DFT results

* Cs3Pr2PmS6 (C2/m), Mg on Pr's site: r²SCAN+rVV10 with HSE06 band edges (remark: further charges may be stable; 4f levels left out) trap level Et − Ev (+1/+3) 0.55 eV, trap depth Ec − Et (+1/+3) 2.45 eV, trap level Et − Ev (-1/+1) 0.84 eV, trap depth Ec − Et (-1/+1) 2.17 eV
* c-Si, gallium–iron complex (Ga(Si)–Feᵢ): HSE06 hybrid DFT (remark: shallow levels aren't counted) most positive stable charge state 1 e, lowest charge at which the defect is stable 0 e
* BaBiSbO6 (P-31c), Co on Bi's site: r²SCAN with HSE06 band edges (remark: further charges may be stable) ZPL energy for electron capture by the +1 charge state 2.21 eV, dFC (electron capture, initial charge state +1) 0.65 eV, mean phonon energy ħω for electron capture at q = +1 55 meV, Huang–Rhys factor (lower bound) for electron capture in the +1 charge state 11.9, classical electron capture barrier for charge state +1 0.93 eV, emission peak energy for radiative electron capture in charge state +1 1.56 eV
* 8H-SiC (P63mc), (10-11) surface, ending in SiC over C and, on the other side, ending in SiC over Si: r2SCAN meta-GGA mean surface energy γ 3.72 J/m^2, mean tensile surface stress averaged over in-plane directions 0.9 N/m; vs experiment: SiC (hexagonal, P63mc): mean surface energy = 3 J/m²
* rock-salt MnN: r2SCAN meta-GGA shortest Mn–N bond length 2.09 Å
* IrNa₂K₂O₄(10-2) slab (P2₁/c), outermost layer K, subsurface Na, from the bulk band edges: r2SCAN meta-GGA CBM depth below vacuum 0.82 eV
* TiK₂O₃ (Cmcm), niobium replacing titanium (Nb(Ti)): HSE06 hybrid DFT (remark: further charges may be stable) trap level Et − Ev (0/+1) 4.01 eV, trap depth Ec − Et (0/+1) 1.18 eV
* Ba₂CuP₂O₈(20-1) slab (C2/m), outermost layer Ba, subsurface O: r2SCAN meta-GGA calculated Eg(surface) 1.75 eV